Within PBEsol, Ba4SrCaO6 in C2/m, No. 12 is found to have an enthalpy of mixing ΔH_mix from the C2/m end members Sr5CaO6 and Ba5CaO6 of 9.480 meV atom⁻¹.